DFT results

ordered Ga$_{0.5}$Al$_{1.5}$S$_{3}$ (010) surface [Cm], 7.2 Å slab | HSE06@PBE | VBM depth below vacuum 6.57 eV
LiNa$_{2}$N$_{3}$O$_{6}$ (010) surface [Imm2], 5.1 Å slab | r²SCAN+rVV10 | VBM depth below vacuum 5.30 eV